First-principles data

CuSrAs (P6₃/mmc, hexagonal); the RPA on formation and cohesion (on PBEsol's orbitals); cohesive energy E_coh from ACFDT-RPA 3.43 eV per atom
rock salt tin(II) telluride (Fm-3m, cubic); the RPA on formation and cohesion (on PBEsol's orbitals); cohesive energy E_coh from ACFDT-RPA 2.91 eV per atom [experiment: cohesive energy 568 kJ/mol (heats of formation)]
Li7Ca2CuN4 (Imm2); the RPA on formation and cohesion (on PBEsol's orbitals); cohesive energy E_coh from ACFDT-RPA 3.07 eV per atom; RPA formation energy -0.51 eV per atom
TiSr₃O₅ (P4/mmm, tetragonal); the RPA on formation and cohesion (on PBEsol's orbitals); cohesive energy E_coh from ACFDT-RPA 5.52 eV per atom